HSE06 + transition-state theory with a kT/h prefactor predicts that an O vacancy near the interface of Al2O3 on As-terminated In0.5Ga0.5As(001) (5.2 Å into the amorphous Al2O3 from interface 1, the upper As-terminated (001) face of In0.5Ga0.5As against Al2O3, total charge +1, reaction: H in the O vacancy → the vacancy + H on a nearby anion) (remark: one path at one site in one model; not checked against measurements) has a log10(k_f/s⁻¹) with zero-point energy correction at 125 °C of -26.2 and a log10(k_f/s⁻¹) with zero-point energy correction at 400 °C of -10.0. hybrid DFT (HSE06) gives the V_Si defect in sinoite (disilicon dinitride oxide) (charge -3, spin 1/2, about C1 symmetry, nucleus: N with 3 Si at 1.69 to 1.75 Å, 2.79 Å from the atom with the most spin) a smallest-magnitude principal value of the ¹⁴N hyperfine tensor of 1.12 MHz, a principal component of A(¹⁴N) with the second-largest magnitude of 1.14 MHz, an A(¹⁴N) principal value (largest in magnitude) of 5.97 MHz and a core-polarization contribution to the ¹⁴N isotropic hyperfine coupling constant of -1.41 MHz. detailed balance with unit sticking on optB88-vdW//rev-vdW-DF2 gives C2H2(ads) on Al-terminated CuAl2(001), θ phase (remark: the same calculation in rev-vdW-DF2 missed its lab check on binding energies) a log10 of the desorption rate constant in s⁻¹ at 200 °C of -6.7, a log10 of the desorption rate constant in s⁻¹ at 300 °C of -2.6 and a log10 of the desorption rate constant in s⁻¹ at 400 °C of 0.3. HSE06 at r2SCAN's lattice gives the C_Si–Mg_Si pair in α-quartz silicon dioxide (charge -2, C1 symmetry) a minimum C-O bond distance at the defect site of 1.274 Å. HSE06 (relaxed in HSE06) + transition-state theory with r2SCAN prefactors predicts that interstitial H in amorphous InGaZnO4 (168-atom sample no. 1) (remark: a learned potential made the glass; the activation energy is too high, to judge by measurements; the highest saddle's energy is only estimated) has a log₁₀(D / cm² s⁻¹) in charge state +1 at 100 °C of -18.3, a log₁₀(D / cm² s⁻¹) in charge state +1 at 200 °C of -14.5, a log₁₀(D / cm² s⁻¹) in charge state +1 at 300 °C of -12.0 and a log₁₀(D / cm² s⁻¹) in charge state +1 at 400 °C of -10.2. HSE06 on r2SCAN+rVV10 geometries predicts that B-doped zinc-blende AlN (8.33% of cations replaced) (stress-free, one quasi-random Al44B4N48 cell) (remark: not checked against measurements) has a valence-band maximum relative to that of the wurtzite phase, aligned at the anions of -0.12 eV and a CBM relative to wurtzite CBM (aligned at the anions) of -1.39 eV. DFT (LDA) predicts that polar orthorhombic (Pca21) Hf0.5Zr0.5O2 with Al on 6.25% of the cation sites and compensating vacancies on 1.56% of the O sites (stress-free, one quasi-random Hf15Zr15Al2O63 cell, uniform polarization reversal through the tetragonal structure) (remark: the same calculation in r2SCAN+rVV10 missed its lab check; the tetragonal structure is distorted; real films switch at far lower fields) has an intrinsic coercive field from the maximum slope of the switching path, forward of 8.7 MV/cm and a homogeneous-switching coercive field from the path's steepest slope, backward of 5.7 MV/cm. RPBE gives Heusler ScNi2Ga (remark: not checked against measurements) an A_FS (sum of spin-up and spin-down) of 34.1 Å⁻², an average Fermi velocity of 4.93 ×10⁵ m/s and a Fermi-level DOS per atom of 0.626 states/(eV atom).